Computed values

- CuPtF6 (P-1), Cr substituting for Cu (site 1 of 2), 1 in 6: PBEsol+U net spin moment of the cell 7 μB, largest spin moment on one atom 2.832 μB
- ZrMoO<sub>5</sub> (C2/c, No. 15), N<sub>O</sub> center (site 2 of 3), 10% N: DFT-PBEsol net spin moment of the cell 1 μB, largest spin moment on one atom 0.351 μB
- α-Ga2O3 (R-3c), Au substituting for Ga, 25% Au: DFT-PBEsol net spin moment of the cell 2 μB, largest spin moment on one atom 0.840 μB
- sillimanite (Al<sub>2</sub>SiO<sub>5</sub>), substitutional vanadium on the Si site, 1 in 4: MS0 net spin moment of the cell 0.998 μB, largest spin moment on one atom 0.953 μB
- N<sub>2</sub>H<sub>3</sub>I<sub>3</sub> (P2<sub>1</sub>/m, No. 11), Ge<sub>N</sub> center (4-fold site), 1 in 8: DFT (LDA) (remark: doubtful) net spin moment of the cell 0.259 μB, largest spin moment on one atom 0.020 μB
- MgCd3Te4 (Pm), neutral Cd vacancy (site 3 of 3), 32-atom cell: DFT (r2SCAN) (remark: doubtful: the moment doesn't fit the electron count, so bands are partly filled on this k-mesh) net spin moment of the cell 1.25 μB, largest spin moment on one atom 0.186 μB
- lithium tantalate (LiTaO<sub>3</sub>) (Cmcm, No. 63), Sn<sub>Ta</sub> center, 1 in 6: WC net spin moment of the cell 1 μB, largest spin moment on one atom 0.366 μB
- Hf<sub>3</sub>TiVN<sub>5</sub> (R3m, No. 160), neutral Vac<sub>Hf</sub> center (site 2 of 3), 40-atom cell: HSE12s net spin moment of the cell 9.751 μB, largest spin moment on one atom 2.134 μB
- cubic hafnium pyrovanadate (Pa-3, No. 205), Sb<sub>Hf</sub> center, 1 in 4: TM (remark: doubtful) net spin moment of the cell 0.485 μB, largest spin moment on one atom 0.063 μB
- α-nickel molybdate, Sb<sub>Ni</sub> center (site 2 of 2), 1 in 4: BLYP net spin moment of the cell 5 μB, largest spin moment on one atom 1.497 μB
- VIn7Se8 (Cm), far pair: r2SCAN+D3(BJ)-ATM net spin moment of the cell 4 μB, largest spin moment on one atom 1.948 μB, interaction energy of the pair (negative for attraction) -0.065 eV
- Li2CaPbCl6 (R3), neutral Pb-on-Li antisite (site 2 of 2), 30-atom cell: DFT-PBEsol net spin moment of the cell 1 μB, largest spin moment on one atom 0.239 μB
- Li2TeCl6 (P-31m), neutral Cl vacancy, 27-atom cell: DFT (LDA) net spin moment of the cell 1 μB, largest spin moment on one atom 0.340 μB
- Ge<sub>4</sub>Si (I4<sub>1</sub>/amd, No. 141), neutral V<sub>Si</sub> center, 50-atom cell: DFT-PBEsol (remark: doubtful) net spin moment of the cell 0.179 μB, largest spin moment on one atom 0.011 μB
- Rh<sub>7</sub>Ni<sub>2</sub> (P-31m, No. 162), Pt<sub>Ni</sub> center, 1 in 6: DFT (r2SCAN) (remark: doubtful) net spin moment of the cell 12.19 μB
- Zn<sub>3</sub>Se<sub>2</sub>Te (I-4m2, No. 119), Bi<sub>Se</sub> center, 1 in 10: r2SCAN+D3(BJ)-ATM net spin moment of the cell 0.928 μB, largest spin moment on one atom 0.207 μB
- cubic perovskite strontium metasilicate, Er<sub>Sr</sub> center, 25% Er: MGGAC (remark: doubtful) net spin moment of the cell 2.498 μB, largest spin moment on one atom 2.437 μB
- Bi4V2O11 (P-1), W substituting for V, 1 in 4: DFT-PBEsol net spin moment of the cell 1 μB
- MgTiTa<sub>2</sub>O<sub>8</sub> (C2, No. 5), neutral V<sub>Ta</sub> center (8-fold site), 48-atom cell: TASK net spin moment of the cell 1 μB, largest spin moment on one atom 0.684 μB
- Li<sub>2</sub>MnTeO<sub>6</sub> (R3, No. 146), Nb<sub>Te</sub> center, 1 in 4: hybrid DFT (HSE06) net spin moment of the cell 11 μB, largest spin moment on one atom 2.752 μB
- W<sub>3</sub>MoS<sub>5</sub>Te<sub>3</sub> (Pm, No. 6), Cl<sub>S</sub> center (site 4 of 5), 1 in 10: rVV10 (remark: doubtful) net spin moment of the cell 0.371 μB, largest spin moment on one atom 0.112 μB
- ilmenite-type zinc metagermanate (R-3, No. 148), W<sub>Zn</sub> center, 1 in 8: DFT-PBEsol (remark: doubtful: the moment doesn't fit the electron count, so bands are partly filled on this k-mesh) net spin moment of the cell 2.963 μB, largest spin moment on one atom 1.525 μB
- Hf2SnSSe5 (P3m1), neutral Se vacancy (site 2 of 5), 36-atom cell: r2SCAN+rVV10 (remark: doubtful: the moment doesn't fit the electron count, so bands are partly filled on this k-mesh) net spin moment of the cell 1.298 μB, largest spin moment on one atom 0.199 μB
- CaPd<sub>12</sub> (P6/mmm, No. 191), Ni<sub>Pd</sub> center (10-fold site), 1 in 36: r2SCAN+rVV10 (remark: doubtful) net spin moment of the cell 3.841 μB
- Cs2TeOF4 (Cmcm), Sb substituting for Te, 1 in 4: HLE17 net spin moment of the cell 1 μB, largest spin moment on one atom 0.302 μB
- CsH<sub>4</sub>AlO<sub>2</sub>F<sub>4</sub> (C2/c, No. 15), neutral V<sub>H</sub> center (site 2 of 2), 24-atom cell: r2SCAN+D3(BJ)-ATM net spin moment of the cell 1 μB
- defect stannite zinc gallium selenide, neutral V<sub>Ga</sub> center, 35-atom cell: DFT-PBEsol (remark: doubtful: the moment doesn't fit the electron count, so bands are partly filled on this k-mesh) net spin moment of the cell 0.778 μB, largest spin moment on one atom 0.087 μB
- scandium aluminate perovskite (Pnma, No. 62), Sn<sub>Sc</sub> center, 1 in 8: DFT-PBEsol net spin moment of the cell 1 μB, largest spin moment on one atom 0.210 μB
- FrOsF6 (R-3), neutral F interstitial, 24-atom cell: DFT-PBEsol net spin moment of the cell 8 μB, largest spin moment on one atom 1.475 μB
- Mn<sub>2</sub>SCl<sub>2</sub> (C2/m, No. 12), neutral Cl<sub>S</sub> center, 30-atom cell: DFT (LDA) (remark: doubtful) net spin moment of the cell 0.000 μB, largest spin moment on one atom 4.570 μB
- Rb2CoSe2 (Ibam), neutral Co interstitial, 30-atom cell: SOGGA11 (remark: not the ground state) net spin moment of the cell 19 μB, largest spin moment on one atom 2.278 μB
- MnFe<sub>2</sub>Al (I4/mmm, No. 139), Bi<sub>Mn</sub> center, 1 in 8: DFT-PBEsol net spin moment of the cell 2.007 μB, largest spin moment on one atom 2.214 μB